According to LAK, Al₂GaInSb₂As₂ (space group Cm, #8) (remark: doubtful: it includes the strain energy of another functional's geometry) has a formation energy of -0.34 eV per atom.